DFT results

r2SCAN+rVV10 predicts that the etch step (*Si)2(*SiH)SiF + HF(g) + H2O(g) → (*Si)(*SiH)SiF2 + *SiH + H2O(g) (HF breaking the Si-Si back bond, with H2O as the proton's relay; doped with P; P in place of a subsurface Si, two bonds from the site) on hydrogen-passivated Si(100)-2×1 surface with one hydrogen atom on each dimer atom (cell area 1.18 nm²) has a Si-F distance at the transition state (a bond that the reaction forms) of 1.70 Å, a O-H distance at the transition state (a bond that the reaction forms) of 1.00 Å, a Si-H distance at the transition state (a bond that the reaction forms) of 1.94 Å, a scissile F–H bond length in the transition structure of 1.67 Å, a scissile O–H bond length in the transition structure of 1.25 Å and a TS bond distance of the Si–Si bond cleaved in the reaction of 2.38 Å.